{"compound": "H_i in a-In-Ta-O (In:Ta = 5:1)", "method": "HSE06", "remark": "a learned potential made the glass; not checked against measurements; the RPA puts such levels lower in energy; single trapped electrons weren't searched, and may be lower in hybrids; some of its traps are shallow in r2SCAN, and may ionise in a larger cell", "σ[ε(+1/-1)], site-to-site [eV]": 0.25, "site-to-site standard deviation of the +1/-1 thermodynamic transition level, allowing any energy-lowering hop in each charge state [eV]": 0.24}
{"compound": "O vacancy with one H inside, in amorphous SnZnO (cation ratio Sn:Zn = 1:1)", "method": "DD-PBE0", "remark": "a learned potential made the glass; not checked against measurements; some of its traps are shallow in r2SCAN, and may ionise in a larger cell", "σ[ε(+1/-1)], site-to-site [eV]": 0.36, "site-to-site standard deviation of the +1/-1 thermodynamic transition level, allowing any energy-lowering hop in each charge state [eV]": 0.23}
{"compound": "missing oxygen atom in amorphous In-Zn oxide with an In-to-Zn atomic ratio of 5:1", "method": "HSE06", "remark": "a learned potential made the glass; not checked against measurements; the RPA puts such levels lower in energy; some of its traps are shallow in r2SCAN, and may ionise in a larger cell; leaves out sites that trap nothing; at some sites another trap is over 1 eV lower", "σ[ε(+2/0)], site-to-site [eV]": 0.46}